When Ge substituting for As (site 4 of 6) in InAl4BAs6 in P3m1 (1 in 24) is calculated with r2SCAN meta-GGA (remark: doubtful: the moment doesn't fit the electron count, so bands are partly filled on this k-mesh), the net spin magnetic moment per cell is 0.556 Bohr magnetons and the max. atomic spin moment ms is 0.035 Bohr magnetons. When a neutral As vacancy (site 3 of 4) in ordered InP0.5As0.5 in P3m1 (48-atom supercell) is calculated with DFT-LDA (remark: doubtful: the moment doesn't fit the electron count, so bands are partly filled on this k-mesh), the net spin magnetic moment per cell is 0.668 Bohr magnetons and the max. atomic spin moment ms is 0.120 Bohr magnetons. We ran r2SCAN meta-GGA on neutral Xe in an interstitial position in CaInVF6 in P312 (27-atom supercell) and found that its net spin magnetic moment per cell is 6 Bohr magnetons and its max. atomic spin moment ms is 1.909 Bohr magnetons. We ran vdW-DF-cx on a neutral I vacancy (site 2 of 3) in ordered K0.2Na0.8I in Immm (30-atom supercell) and found that its net spin magnetic moment per cell is 1.002 Bohr magnetons and its max. atomic spin moment ms is 0.010 Bohr magnetons.